{"formula": "3R-copper(I) gallium oxide", "case": "+1.5% uniaxial deformation along [11-20]", "xc": "r²SCAN", "electron effective mass m* [mₑ]": 0.48}
{"formula": "SrBa2Te3", "sg": "P-3m1", "case": "using the SrPb2Te3 cell parameters", "xc": "r²SCAN", "electron effective mass m* [mₑ]": 0.33}
{"formula": "Si2C3", "sg": "C2/m", "case": "+1% uniaxial deformation along [100]", "xc": "r²SCAN", "electron effective mass m* [mₑ]": 0.56}
{"formula": "Ba2PbTiO6", "sg": "Fm-3m", "case": "biaxial ε_∥ = +2%, (001) plane", "xc": "PBEsol", "remark": "doubtful", "electron effective mass m* [mₑ]": 0.36}
{"formula": "ZrMnO4", "sg": "P21/c", "case": "under 1.5 GPa", "xc": "PBEsol", "remark": "doubtful", "electron effective mass m* [mₑ]": 0.65}
{"formula": "ordered PbCdS1.5Se0.5", "sg": "Pmm2", "xc": "TASK", "electron effective mass m* [mₑ]": 0.40}
{"formula": "C12H8AgN5O3", "sg": "C2", "case": "under 4 GPa", "xc": "LDA", "electron effective mass m* [mₑ]": 1.87}
{"formula": "NaLiGaSbS4", "sg": "P2/m", "case": "on the lattice of NaLiScSbS4", "xc": "r²SCAN", "remark": "doubtful", "electron effective mass m* [mₑ]": 0.47}
{"formula": "α-rhombohedral elemental boron", "case": "biaxial ε_∥ = +1.6%, (11-20) plane", "xc": "GLLB-SC", "electron effective mass m* [mₑ]": 0.57, "measured": "unstrained B (β-rhombohedral, R-3m): electron mass 4.5 m_e"}
{"formula": "Ag2InBiI6", "sg": "R3", "case": "using the K2InBiI6 cell parameters", "xc": "r²SCAN", "electron effective mass m* [mₑ]": 0.50}
{"formula": "Mg2PbCl6", "sg": "P-31m", "case": "-1.5% biaxial strain in the (0001) plane", "xc": "HSE06", "electron effective mass m* [mₑ]": 0.85}
{"formula": "AlB4N5", "sg": "I-4", "xc": "HSE06", "electron effective mass m* [mₑ]": 0.39}